compound	space group	case	functional	remark	result
SiH/NiSi(010) adlayer (Ni/Si-terminated substrate, axes b < a < c)	-	1.16 nm² cell	RPBE//rev-vdW-DF2	not checked against measurements; lies above a mixture of thinner and denser layers in rev-vdW-DF2	mean formation energy per adsorbate (3.5 per nm², against SiH4(g) and H2(g)) -0.61 eV; mean formation energy per adsorbate (8.7 per nm², against SiH4(g) and H2(g)) -0.40 eV; mean formation energy per adsorbate (10.4 per nm², against SiH4(g) and H2(g)) -0.23 eV
the aqueous cleavage of the Si-H bond of Si(SiH3)(NH2)(OH)-H (a cluster model of silicon with nitrogen) by water	-	3 further explicit waters, in pure water, associative path	PBE0-D3(BJ)/SMD//B3LYP-D4	this method missed its lab check	Gibbs energy of the reactant complex relative to the separated reactants (25 °C) 10.7 kJ/mol; Gibbs energy of the first transition state relative to the separated reactants (Si-O forms and 2 H transfers, 25 °C) 52.7 kJ/mol; Gibbs energy of the intermediate relative to the separated reactants (adduct, 25 °C) -6.2 kJ/mol; Gibbs energy of the second transition state relative to the separated reactants (Si-H breaks and 2 H transfers, 25 °C) 68.9 kJ/mol; Gibbs energy of the product complex relative to the separated reactants (25 °C) -80.0 kJ/mol
amorphous indium gallium zinc oxide with an atomic ratio of In:Ga:Zn = 2:1:2	-	O atom (bonded to 1 In and 2 Ga; to 2 In and 2 Ga without the defect; 3.32 Å from the defect) at an O vacancy (charge +2; the missing O was bonded to 2 In, 1 Ga and 1 Zn; nearest metals Zn at 1.9 Å, Ga at 2.0 Å, In at 2.4 Å, In at 2.6 Å and Ga at 3.3 Å)	r2SCAN	such values missed their lab check; a learned potential made the glass	quadrupole coupling C_Q of ¹⁷O 4.57 MHz; field-gradient asymmetry η 0.64
bare TiSi2(001) in the C54 phase	-	reaction HfCl4 → HfCl3* + Cl* at a full inhibitor layer of (dimethylamino)trimethylsilane (bound by SiMe3(NMe2) → SiC3H9* + C2H6N*; 1.3 per nm²), 1.57 nm² cell, gas at 10 Pa	transition-state theory on optB88-vdW//r2SCAN+rVV10	not checked against measurements; from a constrained structure, not a true saddle; the inhibitors move aside, over an unknown barrier; the slab has a lower form; the top may be a constrained point on the way into the layer; with estimated vibrations	log10 of the net rate per site in s⁻¹, ignoring competing reactions (150 °C) 2.8; log10 of the net rate per site in s⁻¹, ignoring competing reactions (250 °C) 2.2; log10 of the net rate per site in s⁻¹, ignoring competing reactions (350 °C) 1.8
one Cu adatom on the Ta(110) surface biaxially compressed by 3%	-	-	r2SCAN+rVV10	not checked against measurements	hopping diffusion barrier in the easiest direction 0.305 eV
Al2O3/Si(001) interface	-	Si atom (bonded to 3 Si at 2.38 to 2.43 Å; 0.0 Å from the defect's centre; 0.2 Å into the Si from the interface) at a Si dangling bond (backed by three Si) (charge -1; 0.2 Å into the Si from the interface) in a stack	r2SCAN ΔSCF on HSE06 geometries	atoms' shifts narrowly missed their lab check; one small model of the interface; the frozen core made Si's shifts 12% too large in test molecules	core-level Si 2p binding-energy shift (relative to the mean line inside the Si without the defect) -1.32 eV
the gas-phase dissociation CH2FCF3 → CH2FCF2 + F	-	parent molecule: 1,1,1,2-tetrafluoroethane	CCSD(T)//ωB97X-D3(BJ)	not checked against measurements	bond dissociation energy at 0 K 5.39 eV
CCHC(a) → CHC(a) + C(a) on the ruthenium (10-11) surface	-	-	harmonic transition-state theory on optB88-vdW//rev-vdW-DF2	the same calculation in rev-vdW-DF2 missed its lab check on barriers	log10 of the forward rate constant in s⁻¹ (200 °C) 10.0; log10 of the forward rate constant in s⁻¹ (300 °C) 10.6; log10 of the forward rate constant in s⁻¹ (400 °C) 11.0; log10 of the backward rate constant in s⁻¹ (300 °C, per site at unit coverages) 3.2
gas-phase reaction TiCp(OMe)3 → Ti(OMe)3 + Cp	-	-	a collision-limit estimate on ωB97M-V//PBE0-D3(BJ)	not checked against measurements; unsure, as CCSD(T) disagrees	log10 of an upper bound on the high-pressure rate constant in s⁻¹ (200 °C) -8.6; log10 of an upper bound on the high-pressure rate constant in s⁻¹ (300 °C) -3.2; log10 of an upper bound on the high-pressure rate constant in s⁻¹ (400 °C) 0.5
SiO2 on the polar faces of 4H-SiC	-	Si atom (bonded to 1 F at 1.57 Å and 3 O at 1.60 to 1.62 Å; bonded to the added F; 3.7 Å into the amorphous SiO2 from the interface at the Si face (0001) of 4H-SiC) at an O dangling bond (backed by one Si) with F in place of the O (charge 0; 3.3 Å into the amorphous SiO2 from the interface at the Si face (0001) of 4H-SiC) in a stack	r2SCAN ΔSCF on HSE06 geometries	atoms' shifts narrowly missed their lab check; one small model of the interface; the frozen core made Si's shifts 12% too large in test molecules	core-level Si 2p binding-energy shift (relative to the same atom without the defect) 0.73 eV
the reaction Al(CH3)3Br* + TiBr3* → Al(CH3)2Br* + Ti(CH3)Br3* on Al-terminated Al3Ti(110)	-	-	r2SCAN+rVV10//rev-vdW-DF2	this method puts whole depositions too far uphill; may include the slab's own magnetism; the program warned about an electronic state; an adsorbate has partly split	reaction energy (each species adsorbed separately) -0.56 eV
Fe-substituted wurtzite AlN (16.7% cation-site substitution)	-	stress-free, one quasi-random Al40Fe8N48 cell	HSE06	an electronic state is unsure	longitudinal sound speed along c at open circuit 10.24 km/s
the gas-phase reaction MoCl5 + HOSiH2OSiH2OH → Mo(OSiH2OSiH2OH)Cl4 + HCl	-	second reactant: a molecular model of a pair of neighbouring silanols; surface modeled: silica	PW6B95-D3(BJ)//ωB97X-D3(BJ)	not checked against measurements; the new group bends back onto the metal, which a surface may not allow	reaction enthalpy at 298 K -67.4 kJ/mol
Ir(111), with a quarter layer of O in fcc hollows (2×2)	-	C atom (bonded to 3 H and C) of intact adsorbed EtOH, coverage 0.98 per nm²	PBEsol ΔSCF on r2SCAN+rVV10 geometries	-	core-level C 1s binding energy (from the Fermi level, calibrated to one measured line) 284.37 eV
polar orthorhombic (Pca21) ZrO2 with Gd on 6.25% of the cation sites and F on 3.12% of the anion sites	-	stress-free, one quasi-random Zr30Gd2O62F2 cell, uniform polarization reversal with oxygen crossing the cation planes, through Pbcm	r2SCAN	the same calculation in r2SCAN+rVV10 missed its lab check; real films switch at far lower fields	intrinsic coercive field from the path's steepest slope (forward) 15.0 MV/cm; intrinsic coercive field from the path's steepest slope (backward) 14.5 MV/cm
gaseous TeH(iPr)⁺	-	doublet, cation of: hydrido(isopropyl)tellurium	ωB97X-D3(BJ)	-	Te-H distance (center to ligand) 1.655 Å; Te-C distance (center to ligand) 2.145 Å; C-Te-H angle 93 degrees
reaction Ni(CH3CH(CH2)NC(CH3)NCH(CH3)CH3)(iPr-amd)* → Ni(iPr-amd)* + CH3CH(CH2)NC(CH3)NCH(CH3)CH3* on Al/Ni-terminated NiAl(110)	-	iPr-amd: N,N'-diisopropylacetamidinate	RPBE//rev-vdW-DF2	this method puts whole depositions too far uphill	reaction energy (each species adsorbed separately) -1.05 eV
the aqueous conversion of [In(CH4N2S)(H2O)5]³⁺ (octahedral, singlet, ligand bound by 1 S) to [In(CH4N2S)(H2O)6]³⁺ (pentagonal bipyramidal, singlet, ligand bound by 1 S)	-	balanced by liquid water; ligand, in any protonation state: thiourea	ωB97M-V/SMD//B3LYP-D4 with 12 explicit outer waters and a learned potential's vibrations	not checked against measurements; unsure by about 10 kJ/mol	standard Gibbs energy change at 25 °C 34.0 kJ/mol
isolated system of one neutral germanium atom and one neutral arsenic atom	-	lowest electronic state found	scalar-relativistic r2SCAN	-	highest occupied orbital energy (1.2 Å apart) -4.47 eV; highest occupied orbital energy (1.3 Å apart) -5.00 eV; highest occupied orbital energy (1.4 Å apart) -5.48 eV; highest occupied orbital energy (1.5 Å apart) -5.88 eV; highest occupied orbital energy (1.6 Å apart) -6.21 eV; highest occupied orbital energy (1.8 Å apart) -6.59 eV
an isolated pair of neutral Mn and Ni atoms	-	lowest electronic state found, relative to the separate atoms	scalar-relativistic r2SCAN	not checked against measurements	interaction energy (2 Å apart) -1.508 eV
dissociative attachment process e + WSCl3 → S⁻ + WCl3 in the gas phase	-	-	r2SCAN-D4//ωB97X-D3(BJ)	not checked against measurements	thermochemical threshold energy at 0 K 3.04 eV
aqueous conversion of [Ge(C2H5O2)(OH)3] (tetrahedral, singlet, ligand bound by 1 alcohol O, protonated at alcohol O) to [Ge(C2H4O2)(OH)2] (tetrahedral, singlet, ligand bound by 2 alcohol O)	-	balanced by liquid water; ligand, in any protonation state: ethylene glycol	LC-ωPBE-D3(BJ)/SMD//B3LYP-D4 with no outer waters	not checked against measurements	standard Gibbs energy change at 25 °C 5.5 kJ/mol
aqueous reaction H2O2 + [Si(OH)3(OIn(OH)3)]⁻ → [In(OH)3(OOH)]⁻ + Si(OH)4	-	undissociated molecules at 1 mol/L in pure water, no explicit solvent	PBE0-D3(BJ)/SMD//B3LYP-D4	checked against only a few measurements	Gibbs energy of reaction at 25 °C 25.5 kJ/mol
ceria (CeO2)	Fm-3m	interstitial Li	DD-RSH-CAM	this charge state isn't settled	distance from the Li atom to its nearest neighbour, O (charge +1) 2.29 Å; distance from the Li atom to its nearest neighbour, O (charge 0) 2.31 Å